DFT results

Formula & Space group & Functional & Remark & Seebeck coefficient at zero doping and 600 K with 1/τ(E) ∝ DOS(E) [μV/K] & Seebeck coefficient at zero doping and 900 K with 1/τ(E) ∝ DOS(E) [μV/K] \\
\hline
AlHf$_2$Pt$_2$Sb & #122 & r2SCAN + spin-orbit coupling & The undoped crystal's own electrons and holes change the coefficient by 10 μV/K or more up to 10¹⁸ per cm³ at 900 K, and the second set's often at heavier doping and lower temperature too. Those values hang on the gap, and on giving electrons and holes the same relaxation time. HSE06 gives these bands a gap of 1.24 eV & -470 & -296 \\